Calculations on an arsenic-on-magnesium substitution (As_Mg) in MgSiO3 post-perovskite [Cmcm] (on 1 of 6 sublattice sites) with r2SCAN+rVV10 yield an energy of substitution of 8.21 eV.
Calculations on a sulfur-on-phosphorus substitution (S_P) in Ga4NP2As [P-4m2] (on 1 of 8 sublattice sites) with r²SCAN yield an energy of substitution of 0.10 eV.
Calculations on a silicon-on-boron substitution (Si_B) in GaAlBN3 [P21] (on 1 of 6 sublattice sites) with PBEsol yield an energy of substitution of 2.14 eV.
With vdW-DF, we obtain for a tellurium-on-sulfur substitution (Te_S) (site 1 of 7) in Hf3ZrS7Se [P3m1] (on 1 of 28 sublattice sites) (remark: doubtful: it includes the strain energy of another functional's geometry) an energy of substitution of 1.46 eV.
With HSE06, we obtain for Mo substituting for Ta in TaPd [P4/nmm] (1 in 16) an energy of substitution of 1.36 eV.
With PBEsol, we obtain for Pb substituting for Co in C15 TiCo2 [Fd-3m] (1 in 16) an energy of substitution of 2.41 eV.
Calculations on a niobium-on-tellurium substitution (Nb_Te) (6-fold site) in Te4O9 [R-3] (on 1 of 8 sublattice sites) with PBEsol (remark: doubtful: it includes the strain energy of another functional's geometry) yield an energy of substitution of -5.61 eV.
With rVV10, we obtain for an iodine-on-sulfur substitution (I_S) in LuSBr [Pmmn] (on 1 of 8 sublattice sites) an energy of substitution of 2.36 eV.